Calculated properties

DFT-PBE predicts that the Ag-Pd-Zn compound AgPd₃Zn₄ (R-3m) has a DOS within ~0.4 eV of EF of 0.337 states/eV per atom. DFT (LDA) gives a neutral Ge antisite on the Sb site (Ge_Sb) in Ge₂SbGaTe₅ (P3m1) (supercell of 36 atoms) a DOS within ~0.4 eV of EF of 0.373 states/eV per atom. DFT-PBEsol gives Na2In3SnPb2 (Pmmm) a DOS within ~0.4 eV of EF of 0.503 states/eV per atom. DFT-r2SCAN predicts that Pt (Fm-3m) (remark: doubtful) has a DOS within ~0.4 eV of EF of 1.493 states/eV per atom.